We ran transition-state theory on optB88-vdW//r²SCAN+rVV10 on the reaction O-H* + SiMe2(nBu)(NMe2) → O-SiMe2(nBu)* + HNMe2 (SiMe2(nBu)(NMe2) = butyl(dimethylamino)dimethylsilane) on SiOCH model surface of methylated a-SiO2 (2.8 Si-CH3/nm², 1.4 OH/nm²) (supercell area 1.45 nm², p_gas = 10 Pa) (remark: r2SCAN+rVV10 missed its lab check on sticking probabilities; one patch of a glass that a learned potential made; the slab may have a lower form) and found that its log10 of net reaction events per site per second at 150 °C, disregarding competing reactions is 3.7, its log10 of net reaction events per site per second at 250 °C, disregarding competing reactions is 2.6, its log10 of net reaction events per site per second at 350 °C, disregarding competing reactions is 1.6 and its log10 of net reaction events per site per second at 450 °C, disregarding competing reactions is 0.8.